First-principles data

derived from r2SCAN, and from the RPA on the lowest face (on RPBE's orbitals, with r2SCAN's relaxation) predicts that trigonal TiTaMo (P3m1) has a ratio of shear modulus times atomic spacing to surface energy by the RPA of 6.1. derived from r2SCAN, and from the RPA on the lowest face (on RPBE's orbitals, with r2SCAN's relaxation) gives cubic MgPtIn (F-43m) a ratio of shear modulus times atomic spacing to surface energy by the RPA of 7.1. derived from r2SCAN, and from the RPA on the lowest face (on RPBE's orbitals, with r2SCAN's relaxation) gives tetragonal Cu2NiSi (I-4m2) a ratio of shear modulus times atomic spacing to surface energy by the RPA of 7.2. derived from r2SCAN, and from the RPA on the lowest face (on RPBE's orbitals, with r2SCAN's relaxation) predicts that orthorhombic YZrNi2 (Amm2) has a ratio of shear modulus times atomic spacing to surface energy by the RPA of 5.0. derived from r2SCAN, and from the RPA on the lowest face (on RPBE's orbitals, with r2SCAN's relaxation) predicts that tetragonal Ni2CuSi (I4/mmm) has a ratio of shear modulus times atomic spacing to surface energy by the RPA of 7.3. derived from r2SCAN, and from the RPA on the lowest face (on RPBE's orbitals, with r2SCAN's relaxation) gives VMo (Pm-3m) a ratio of shear modulus times atomic spacing to surface energy by the RPA of 5.2. derived from r2SCAN, and from the RPA on the lowest face (on RPBE's orbitals, with r2SCAN's relaxation) gives orthorhombic LaYRh2 (Amm2) a ratio of shear modulus times atomic spacing to surface energy by the RPA of 6.2.